First-principles data

formula; space group; theory; E_hull [meV/atom]; ρ_calc [g cm⁻³]
Fe2NbBr8; C2/m, no. 12; r²SCAN+U+rVV10; 126; 4.29